{"formula": "β-Si3N4(0001) with 6.0 NH2/nm² and 6.0 NH/nm²", "case": "band of the scissor of NH2 bonded to Si (6 modes per cell) at the reacting site after the step N-MoF5* + NH3 → N-MoF4(NH2)* + HF (earlier: MoF6 binds at N-H and loses F as HF; one surface proton had also moved), 1.5 nm² surface cell", "xc": "r2SCAN+rVV10", "remark": "not checked against measurements; the product may have lower forms", "IIR per cell (E ⊥ surface) [km/mol]": 120}
{"formula": "otherwise H-terminated Si(110)", "case": "band of the bend of SiH bonded to three Si (2 modes per cell) at the reacting site before the step SiH2Cl* → SiH* + HCl(g) (at two bonded surface atoms (Ge-SiH2Cl and Ge-H)), 1.3 nm² surface cell", "xc": "DFT (PBEsol)", "remark": "not checked against measurements; rough, from few k-points", "infrared band strength per cell, summed over the two in-plane axes [km/mol]": 650}
{"formula": "α-cristobalite SiO2(101) with a single-silanol density of 4.9 nm⁻²", "case": "band of the antisymmetric C-H stretch of CH3 bonded to Ga (4 modes per cell) at the reacting site after the step O-H* + GaMe3 → O-GaMe2* + CH4, 1.6 nm² surface cell", "xc": "DFT (PBEsol)", "remark": "not checked against measurements; the product may have lower forms; rough, from few k-points", "infrared band strength per cell, summed over the two in-plane axes [km/mol]": 15}